NbBa3O6 (space group P1, triclinic); r2SCAN; K0 83 GPa
ZrSi2-type LuGe2; r2SCAN; K0 81 GPa